Calculated properties

compound & symmetry & system & theory & remark & result \\
\hline
MoFe5Ge2 & #115 & - & PET-OMat-S (machine-learned potential) & - & formation energy from the elements -0.01 eV per atom \\
MgHgBeTe3 & #44 & - & DFT-PBEsol & - & electron effective mass 0.11 m_e \\
In2BiSbTe6 & #6 & biaxially strained by +3% in the (001) plane & HSE06+D3(BJ) & - & calculated energy band gap 0.52 eV \\
BiHgSbF8 & #8 & - & AK13 & - & calculated energy band gap 3.64 eV \\
TlAsTe2 & #160 & - & DFT-HSE06 & - & wavenumber of the lowest-lying optical phonon at the Brillouin zone centre (negative if imaginary) 38.20 cm-1 \\
Cu2ScLuO2Te2 & #99 & at the lattice parameters of LuScCu2O2Se2 & DFT-r2SCAN & without LO-TO splitting & top zone-centre optical mode 574 cm-1 \\
KMg2Cd2Sb3 & R-3m & - & DFT-HSE06 & - & electron effective mass 0.13 m_e \\
Al4CoPtRh2 & #166 & - & DFT-r2SCAN & - & formation energy from the elements -0.97 eV per atom \\
AgLi3Cl4 & #160 & biaxially strained by +2% in the (0001) plane & DFT-r2SCAN & - & wavenumber of the lowest-lying optical phonon at the Brillouin zone centre (negative if imaginary) 22.40 cm-1; ⟨ε∞⟩ 2.640; mean long-wavelength refractive index 1.625; refractive index difference ne − no -0.003 \\
barium orthogermanate & #40 & - & DFT-HSE06 & - & calculated energy band gap 5.28 eV \\
AlCoRuMn & #216 & - & DFT-HSE06 & doubtful & formation energy from the elements -0.34 eV per atom \\
TiNaKRbOF5 & #44 & - & r2SCAN+D3(BJ) & - & formation energy from the elements -3.34 eV per atom \\